Al substituting for Co at the coincidence interface of B20 CoSi(001) with Ti-terminated TiN(111), one solute atom per 1.15 nm², matched at 6:15 surface cells, rotated by 0°, TiN strained by 1.5% and -2.4%; DFT-r2SCAN (remark: not checked against measurements; an idealized interface, with no sites tried inside the TiN; r2SCAN probably overstates its magnetism; the host has moments that may be an artifact; the interface was relaxed in a higher electronic state; the conductor would break within itself first); E$_{FS}$^seg, bulk CoSi substitutional site to CoSi fracture surface (negative if bound): -1.34 eV